Calculated properties

According to RPBE//rev-vdW-DF2, CH$_3$OH adsorbed on Mo(321) with an Cl precoverage of 7.2 nm⁻² (1.11 nm² cell) (remark: the same calculation in rev-vdW-DF2 missed its lab check on clean surfaces) has a chemisorption or physisorption energy (negative if bound) of -0.12 eV and a change in adsorption energy relative to the clean surface (positive = weaker binding) of 0.33 eV.